| Formula | Symmetry | Case | Theory | Speed of sound (shear waves, polycrystal) [km/s] | Debye temperature ΘD from the average sound velocity [K] |
|---|---|---|---|---|---|
| AgCd₂AlS₄ | Ama2 | - | SevenNet-0 (machine-learned potential) | 1.738 | 202.2 |
| SrIn | R3̄m | initial structure: CuPt type | HSE12s | 1.364 | 136.6 |